Computed values

HSE06 at r²SCAN's lattice run on OZn, Li–N defect pair (Li_Zn–N_O), charge state -1, C_3v symmetry finished: average N–Zn bond length over 3 bonds to the defect N = 1.925 angstrom, average Li–O bond length over 3 bonds to the defect Li = 1.921 angstrom